At the DFT-r2SCAN level, MgNiSi<sub>2</sub>(11-2) surface (space group P2<sub>1</sub>/m) (without spin polarization) shows a work function of 4.31 eV.
At the r²SCAN+D4 level, Sb<sub>2</sub>Se<sub>2</sub>S (space group Pnma) shows a formation energy of -0.30 eV per atom.
According to DFT-HSE06, AgCu2TaS4 (space group P-42m) has a volume of 23.9 Å³ per atom.
According to r²SCAN+rVV10, Sc7Hg2Te2 (space group Imm2) (remark: the magnetic order is undecided) has a largest atomic moment of 0.18 μB, a magnetisation of 0.09 T, a size of the spin polarisation at Fermi level of 2 % and a lead of parallel spins over the best other order of 2 meV per magnetic atom.
At the r²SCAN+rVV10 level, a neutral O vacancy in Re2O5(SO4)2 (space group Pba2) shows a change of the net moment by a vacancy of 0.00 μB.
According to DFT-r2SCAN, Ba4Hf3O10 (space group I4/mmm) has a formation energy of -3.56 eV per atom.
According to r²SCAN+rVV10, Co<sub>2</sub>Nb<sub>4</sub>Se<sub>13</sub> (space group C2/m) has a volume of 21.8 Å³ per atom.
According to r²SCAN+U, FeUO4 (space group Pca21) has a density of 7.76 g/cm³ and an energy above competing phases of 114 meV/atom.
At the DFT-r2SCAN level, MnGa2 (space group P4/mmm) shows a shear modulus of 63 GPa and a Young's modulus of 151 GPa.
At the DFT-HSE06 level, Pb<sub>8</sub>Ti<sub>7</sub>VO<sub>24</sub> (space group Pm-3m) shows a volume of 12.0 Å³ per atom.
According to DFT-r2SCAN, the (110) surface of Co4Al3Ge (space group Im-3m) (remark: on the CoAl side of (110), next to Al and Co) has a barrier to splitting gaseous N2 in r2SCAN of 1.36 eV, a barrier to splitting adsorbed N2 in r2SCAN of 2.07 eV, a transition-state energy for splitting N2 in r2SCAN of 1.362 eV and an energy of N2's fragments side by side in r2SCAN of -0.54 eV.
At the r²SCAN+U level, MgNi<sub>4</sub>O<sub>8</sub> (space group R-3m) shows a calculated band gap of 1.26 eV.
According to DFT-r2SCAN, a neutral O vacancy in spinel MgRh2O4 (space group Fd-3m) has a change of the net moment by a vacancy of 0.00 μB.
At the DFT-HSE06 level, monoclinic ZnAs<sub>2</sub> shows a complexity factor of the holes in HSE06 of 3.9, a hole mass in HSE06, in the lightest direction of 0.14 mₑ, a hole mass in HSE06, in the heaviest direction of 6.39 mₑ, a least vertical distance from the holes' band to the next, near its edge, in HSE06 of 0.00 eV, an assured complexity factor of the holes in HSE06 of 3.9 and an assured density-of-states mass of the holes in HSE06 of 0.84 mₑ.
According to DFT-r2SCAN, BeHfTe(010) surface (space group Cmcm) has an adsorption energy of H by r2SCAN of -0.16 eV, an adsorption energy of OOH by r2SCAN of 4.331 eV and an adsorption energy of H less that of OOH by r2SCAN of -4.49 eV.
According to HSE06+D3, ordered Hg<sub>0.2</sub>Cd<sub>0.8</sub>Se (space group R3m) has a magnetic moment of 0.00 μB per atom.